DFT results

DFT-PBEsol gives a (1 0 0)-oriented PbSn4Se5 surface [No. 139] (6.3 Å slab) a WF of 4.26 eV.
DFT (LDA) predicts that a slab cut parallel to the (001) plane of Ti2Ag (~12 Å thick, outermost Ti replaced by Hf) has a mean nearest-neighbour distance of 2.809 angstrom, a thickness excluding van der Waals radii of 10.12 angstrom and a nearest-neighbor distance between a substituted site and the rest of the film of 2.933 angstrom.